{"formula": "K3Sr2PaTe6", "sg": "C2/m, #12", "xc": "r²SCAN+rVV10", "band centre from the valence band top (filled shells, Te 5s) [eV]": -9.45, "electrons per atom (filled shells, Te 5p)": 4.9, "band centre from the valence band top (filled shells, Te 5p) [eV]": -1.01}
{"formula": "Ni8Bi8SI", "sg": "P4", "xc": "r2SCAN", "remark": "elastically unstable", "density [g/cm³]": 9.23}
{"formula": "VWRu2", "sg": "P4/mmm, #123", "xc": "r2SCAN", "mean Bader charge (V) [e]": 1.15, "mean Bader charge (W) [e]": 0.59, "mean Bader charge (Ru) [e]": -0.87}
{"formula": "Lu3AlO6", "sg": "R-3, #148", "xc": "r2SCAN", "gap slope with pressure [meV/GPa]": 29.2, "calculated gap slope with log volume [eV]": -5.15, "calculated least direct gap slope with log volume [eV]": -5.39, "hydrostatic bulk modulus [GPa]": 176}
{"formula": "AgSiF6", "sg": "P-1, #2", "xc": "r2SCAN", "energy above hull [meV/atom]": 4, "cohesive energy [eV/atom]": 4.21, "density [g/cm³]": 4.30}
{"formula": "CaMg3O4", "sg": "Pmmm, #47", "xc": "r2SCAN", "hole mass (along c) [m_e]": 1.3, "hole mass (along b) [m_e]": 1.6, "hole mass (along a) [m_e]": 3.6}
{"formula": "beta-tellurium monoiodide", "xc": "r²SCAN+rVV10", "mean Bader charge (Te) [e]": 0.25, "mean Bader charge (I) [e]": -0.25}
{"formula": "Sr2Rh3Si", "sg": "R-3m, #166", "xc": "r2SCAN", "states at the Fermi level [per eV per atom]": 0.46}